DFT results

[DFT (PBE)] Pb₂SrBaO₆ (space group P4/mmm) (remark: doubtful: it includes the strain energy of another functional's geometry): heat of formation = -1.53 eV per atom
[MACE-MPA-0 (machine-learned potential)] CuSbSe₂O₈ (space group Pm): atomic volume = 15.9 A^3/atom
[DFT (LDA)] NiRuSi (space group F4̄3m) (remark: without LO-TO splitting): highest-frequency Γ mode without LO–TO splitting = 296 1/cm
[DFT (LDA)] BaSrZr2O6 (space group R3m): atomic volume = 14.1 A^3/atom
[DFT (PBEsol)] Sc3InAlN5 (space group Cm), on the lattice of Sc3GaAlN5: harmonic mean of the directional hole effective masses = 0.615 mₑ
[DFT (LDA)] GeBi₂Sb₂Te₇ (space group P3m1) (remark: doubtful: the gap is so narrow that the bands may be inverted): harmonic mean of the directional hole effective masses = 0.077 mₑ
[HSE06@PBE] AlNbAs2Br2, sheet, -0.8% biaxial strain in its plane (remark: doubtful): electron affinity χ = 4.43 eV
[revTPSS] TiMo (space group Cmmm), at 12 GPa: DOS(E_F) = 1.078 states/eV per atom, average Fermi velocity = 4.784 10⁵ m/s
[DFT (PBEsol)] AlGaSb₂ (space group R3m): Θ_D (elastic) = 266.6 K
[DFT (PBE)] TiHf₂Pb₃O₉ (space group P4/mmm), pressurized to 4 GPa: a-axis lattice constant = 4.077 angstrom, lattice constant c = 12.13 angstrom, ρ_calc = 9.638 g/cm3, ⟨d_NN⟩ = 2.170 angstrom, shortest O–X distance (X in the first shell) = 1.911 angstrom, maximum distance from O to its first-shell neighbors = 2.090 angstrom
[PET-OMAD-S (machine-learned potential)] In₂NP (space group P3m1) (remark: without LO-TO splitting): highest-frequency Γ mode without LO–TO splitting = 480 1/cm
[r2SCAN+D3(BJ)] Al₈Se₅S₃ (space group P3m1): theoretical E_gap = 1.56 eV